First-principles data

At the PBEsol level, hexagonal TiWGe in #189 shows a mean atomic volume of 15.4 A^3/atom.

According to revPBE, V substituting for Y in YPtSb in F-43m (25% V) has a M_tot per cell of 1.985 Bohr magnetons and a maximum spin magnetic moment on a single atom of 1.917 Bohr magnetons.

At the LDA level, a sheet of MoSeTe in P-3m1 (1 layer) (remark: doubtful) shows an ionization potential of 4.98 eV.

At the PBE level, rhombohedral ordered MgGe₀.₅Si₀.₅O₃ in #146 shows an enthalpy of formation of -2.42 eV/atom.

At the PBE level, orthorhombic TaNb₂C₃ in #71 ((001) biaxial strain ε = +2% (a {110} plane of the underlying cubic structure)) shows a N(E) within ~0.4 eV of EF of 0.351 states/eV per atom.

According to PBEsol, the (112̄0) surface plane of trigonal FePtNi in #156 (slab thickness = 6.6 Å) has a specific surface energy of 2.33 J m⁻².

According to r2SCAN, a neutral Hg-on-Se antisite (site 2 of 4) in Hg4SnGeSe8 in C2 (28-atom cell) has a calculated largest energy gap near the Fermi level of 0.291 eV and a calculated HOMO-LUMO energy gap ΔEHL of 0.097 eV.

According to PBE, trigonal FePd₂Co₃Ni₃ in #157 has a magnetic moment of 1.16 μ_B/atom.